{"formula": "tetragonal InGaAs2(001) [zincblende (100)] covered by cubic InAs(100), lattice match 4", "xc": "r²SCAN+rVV10", "separation work [J m-2]": 1.97}
{"formula": "Pn-3m SiC2N4(111) on R-3c Al2O3(0001)", "xc": "r²SCAN+rVV10", "separation work [J m-2]": 1.07}
{"formula": "SnBi2Po4", "sg": "No. 166", "xc": "r²SCAN+rVV10", "formation energy relative to the convex hull [meV/atom]": 0.0}
{"formula": "VCoRu2", "sg": "P4/mmm", "xc": "r²SCAN+SOC", "Ru orbital moment for magnetization along the b axis [Bohr magnetons]": 0.010, "ruthenium orbital moment m_orb for S ∥ a [Bohr magnetons]": 0.008}
{"formula": "SrSnO3", "sg": "Cmcm", "case": "Sr vacancy", "xc": "HSE06", "remark": "further charges may be stable", "(2+/0) defect level above the top of the valence band [eV]": 0.81}
{"formula": "2D heterostructure PbBi2Te4/WS2", "xc": "HSE06 with a spin-orbit shift", "calculated E_g(WS2) [eV]": 2.044, "calculated E_g(PbBi2Te4) [eV]": 0.449}
{"formula": "Ba3Hf2O7", "sg": "No. 139", "case": "Ba_i, at the allowed chemical potentials that minimize its formation energy", "xc": "r²SCAN with HSE06 band edges", "charge-state +2 formation energy (E_F at the VB maximum) [eV]": -3.65}
{"formula": "VCu4Zn5", "sg": "No. 123", "xc": "r²SCAN", "formation energy relative to the convex hull [meV/atom]": 5}
{"formula": "Ag7Au2", "sg": "No. 162", "xc": "r²SCAN", "EFG V_zz (Au) [×10²¹ V/m²]": 4.81, "Au-site field-gradient asymmetry parameter": 0.00, "Au NQCC (absolute value) [MHz]": 63.6, "highest nuclear quadrupole resonance frequency of gold [MHz]": 31.8}
{"formula": "Y5Au2Sn", "sg": "No. 140", "xc": "r²SCAN", "EFG V_zz (Au) [×10²¹ V/m²]": 11.9, "Au-site field-gradient asymmetry parameter": 0.24, "Au NQCC (absolute value) [MHz]": 158, "highest nuclear quadrupole resonance frequency of gold [MHz]": 79.5}
{"formula": "MgMn2SnO6", "sg": "No. 146", "xc": "r²SCAN+U", "root-mean-square displacement of Mg along one axis at 298 K [Å]": 0.073, "root-mean-square displacement of Mn along one axis at 298 K [Å]": 0.064, "root-mean-square displacement of Sn along one axis at 298 K [Å]": 0.058, "root-mean-square displacement of O along one axis at 298 K [Å]": 0.073}
{"formula": "tetragonal Bi2O2Se(103)/tetragonal AlInP2(100) [zincblende (110)] junction", "xc": "r²SCAN+rVV10 with HSE06 band edges", "E_c(Bi2O2Se) - E_c(AlInP2) [eV]": -1.54}
{"formula": "ordered Sr0.5Ca0.5Au2", "sg": "No. 71", "xc": "r²SCAN", "EFG V_zz (Au) [×10²¹ V/m²]": 23.4, "Au-site field-gradient asymmetry parameter": 0.27, "Au NQCC (absolute value) [MHz]": 310, "highest nuclear quadrupole resonance frequency of gold [MHz]": 157}
{"formula": "Ni2Pd6Cu", "sg": "Fmmm", "xc": "r²SCAN", "Cu NQCC (absolute value) [MHz]": 3.90, "highest nuclear quadrupole resonance frequency of copper [MHz]": 2.08}
{"formula": "IrPt4", "sg": "No. 87", "xc": "r²SCAN", "EFG V_zz (Ir) [×10²¹ V/m²]": -0.03, "EFG V_zz (Pt) [×10²¹ V/m²]": 3.16, "Pt-site field-gradient asymmetry parameter": 0.95}
{"formula": "Gd3OsAl3Ge2", "sg": "No. 189", "xc": "r²SCAN", "Gd-site field-gradient asymmetry parameter": 0.22, "EFG V_zz (Os) [×10²¹ V/m²]": -8.41, "Os-site field-gradient asymmetry parameter": 0.00}
{"formula": "Pd4Au4Zn", "sg": "No. 139", "case": "197Au Mössbauer spectrum", "xc": "r²SCAN", "ΔE_Q(Au) [mm/s]": -0.81, "EFG V_zz (Au) [×10²¹ V/m²]": -7.49, "Au-site field-gradient asymmetry parameter": 0.37}
{"formula": "Pb4V2O4(Se2O5)(SeO3)4", "sg": "No. 43", "case": "at the r2SCAN geometry", "xc": "G0W0@r²SCAN", "calculated smallest valence-to-conduction band separation at the same k-point [eV]": 4.16}
{"formula": "PdAu2Sn3", "sg": "No. 167", "xc": "r²SCAN", "EFG V_zz (Au) [×10²¹ V/m²]": -15.3, "Au-site field-gradient asymmetry parameter": 0.00}
{"formula": "LiAgHg2Br6", "sg": "R-3", "xc": "r²SCAN+rVV10", "EFG V_zz (Ag) [×10²¹ V/m²]": 0.00, "EFG V_zz (Hg) [×10²¹ V/m²]": 49.7, "Hg-site field-gradient asymmetry parameter": 0.00, "Hg NQCC (absolute value) [MHz]": 465, "highest nuclear quadrupole resonance frequency of mercury [MHz]": 232}
{"formula": "CaSn2S3", "sg": "No. 139", "xc": "HSE06+SOC", "Seebeck coefficient along c at zero doping and T = 900 K [μV/K]": -7}
{"formula": "Pnma Ca2Si(001) on P42/nmc HfO2(001)", "xc": "r²SCAN+rVV10 with HSE06 band edges", "E_v(Ca2Si) - E_v(HfO2) [eV]": 5.11, "E_c(Ca2Si) - E_c(HfO2) [eV]": -0.52}
{"formula": "Cs2CeFe2O6", "sg": "No. 166", "xc": "r²SCAN+SOC", "orbital moment of Ce with magnetisation in the [0.13 0.26 1] direction [Bohr magnetons]": -0.015, "orbital moment of Fe with magnetisation in the [0.13 0.26 1] direction [Bohr magnetons]": 0.018, "orbital moment of Fe with magnetisation in the [0.50 1 −0.02] direction [Bohr magnetons]": 0.014}
{"formula": "dicesium hexachloroiridate", "sg": "No. 225", "case": "193Ir Mössbauer spectrum", "xc": "r²SCAN+rVV10", "ΔE_Q(Ir) [mm/s]": 5.51, "EFG V_zz (Ir) [×10²¹ V/m²]": 35.7, "Ir-site field-gradient asymmetry parameter": 0.00}